Ca2YN2 (space group P-3m1) by optB86b-vdW → formation energy -1.31 eV atom⁻¹
InS2H (space group Pmn21, #31) by PBEsol → magnetic moment 0.00 μ_B/atom
Pb2SnI2Cl4 (space group R-3m) by r²SCAN+rVV10 (remark: without LO-TO splitting) → top zone-centre optical mode 178 cm^-1
Po2TeO6 (space group P-3m1, #164) by HSE06 → calculated smallest valence-to-conduction band separation at the same k-point 2.55 eV
CaBeAsF (space group P4/nmm) by r2SCAN → calculated bandgap energy 1.57 eV
LiInBr2 (space group I-42d) by HSE06 → calculated smallest valence-to-conduction band separation at the same k-point 3.48 eV
Li2CrO3 (space group Fddd) by r²SCAN+U → volume per atom 8.3 A^3/atom
Bi6NiBr (space group Cm, #8) by r2SCAN → spin polarization P of the electric current (P < 0 for minority spin) 0.0 %, maximum-to-median ratio of the three principal plasma frequencies 4.2